Crystal & Space group & Case & Method & Result \\
\hline
Na3AgS2 & Ibam & - & a fit to the RPA's screening (on r2SCAN's bands) & reciprocal screening length 1.14 Å⁻¹ \\
LiSr$_2$Mg$_7$P$_2$ & #129 & wavelength: 532, thickness: 10 & PBEsol & smallest principal value of ħω_p 0.53 eV; E$_p$,mid/E$_p$,max of the three principal plasma energies 1; reflectance at 532 nm 65 %; plasmonic figure of merit −ε′/ε″ at 532 nm 1.09; perceptual lightness L* 86; colour coordinate a* 2 \\
Cd$_2$SiS$_4$ & #121 & - & r2SCAN & E$_f$ -0.80 eV atom⁻¹ \\
Li2LaSbS4 & C2 & - & r2SCAN & net magnetization 0.00 μB/atom \\